{"compound": "CsHBr₂", "space_group": "R3̄m", "method": "r²SCAN", "formation energy [eV per atom]": -1.14}
{"compound": "IrGaGe", "space_group": "Cm", "method": "r²SCAN", "formation energy [eV per atom]": -0.34}
{"compound": "Li2CaP2", "space_group": "I4/mmm", "method": "r²SCAN", "formation energy [eV per atom]": -0.95}
{"compound": "Ru₂YB₂", "space_group": "I4/mmm", "method": "r²SCAN", "formation energy [eV per atom]": -0.55}
{"compound": "Al₃PdMg₅", "space_group": "P6̄2m", "method": "r²SCAN", "formation energy [eV per atom]": -0.13}
{"compound": "Cr₂SeS", "space_group": "C222", "method": "r²SCAN", "formation energy [eV per atom]": -0.67}
{"compound": "ZnPb₂TeO₆", "space_group": "R3", "method": "r²SCAN", "formation energy [eV per atom]": -1.30}
{"compound": "InBO₂", "space_group": "P2₁", "method": "optB86b-vdW", "formation energy [eV per atom]": -1.85}
{"compound": "Ge₂TaSe₄", "space_group": "P3m1", "method": "r²SCAN", "formation energy [eV per atom]": -0.49}
{"compound": "NOF₆B", "space_group": "Cm", "method": "optB86b-vdW", "formation energy [eV per atom]": -1.59}
{"compound": "Mg₃Ca₃Ge₂S₈", "space_group": "R3m", "method": "HSE06", "formation energy [eV per atom]": -1.49}
{"compound": "Zn₃Tl₂SeS₄", "space_group": "R3m", "method": "r²SCAN+rVV10", "formation energy [eV per atom]": -0.68}